BiMoN3 (Ama2), +2% uniaxial strain along [100] by SevenNet-l3i5 (machine-learned potential) -> E(ε) − E(0) 2.741 meV atom⁻¹, longitudinal stress in uniaxial tension (+) or compression (−) 2.731 GPa
PtNi₃Pd₈ (P1), +1.6% uniaxial strain parallel to [100] by PET-OMat-S (machine-learned potential) -> E(ε) − E(0) 0.583 meV atom⁻¹, longitudinal stress in uniaxial tension (+) or compression (−) 0.622 GPa
Zn₂Co₂ZrHf (Amm2), [010], [100] shear strain component = +1.5% by PET-OMat-S (machine-learned potential) -> E(ε) − E(0) 0.972 meV atom⁻¹, stress in shear 1.366 GPa
AlNdSi₂ (P-3m1), biaxially strained by +2.4% in the (0001) plane, cell otherwise fixed by MACE-MPA-0 (machine-learned potential) -> E(ε) − E(0) 12.72 meV atom⁻¹, mean in-plane normal stress in the tension-positive convention 3.902 GPa
Bi₂Sc₂TeSe (P4mm), biaxially strained by +2% in the (100) plane, cell otherwise fixed by HSE03 -> E(ε) − E(0) 8.575 meV atom⁻¹, mean in-plane normal stress in the tension-positive convention 2.470 GPa
Ag₂TeCl₆ (R-3), biaxially strained by +1% in the (11-20) plane by rev-vdW-DF2 -> E(ε) − E(0) 0.268 meV atom⁻¹, mean in-plane normal stress in the tension-positive convention 0.218 GPa
cubic TiS2 (Fd-3m), +3.38% shear strain between [001] and [110] by PBEsol -> E(ε) − E(0) 2.678 meV atom⁻¹, stress in shear 1.374 GPa
3R-GaCuO₂, +0.75% uniaxial strain parallel to [11-20] by PET-OMat-S (machine-learned potential) -> E(ε) − E(0) 0.328 meV atom⁻¹, longitudinal stress in uniaxial tension (+) or compression (−) 1.254 GPa
Ga₂Cr₅Ti (P-4m2), +3% [100] uniaxial strain, lateral dimensions fixed by PET-OMat-S (machine-learned potential) -> E(ε) − E(0) 9.125 meV atom⁻¹, longitudinal stress in uniaxial tension (+) or compression (−) 7.303 GPa
pyrite-type PtO₂, biaxially strained by +1.2% in the (111) plane by PBEsol -> E(ε) − E(0) 3.844 meV atom⁻¹, mean in-plane normal stress in the tension-positive convention 5.493 GPa
SnGe₄Se₅ (C2/m), -0.5% uniaxial strain parallel to [100] by PBEsol -> E(ε) − E(0) 0.148 meV atom⁻¹, longitudinal stress in uniaxial tension (+) or compression (−) -0.375 GPa
Ca2GeS4 (P21/m), +2.4% uniaxial strain along [001] by PBEsol -> E(ε) − E(0) 2.459 meV atom⁻¹, longitudinal stress in uniaxial tension (+) or compression (−) 1.556 GPa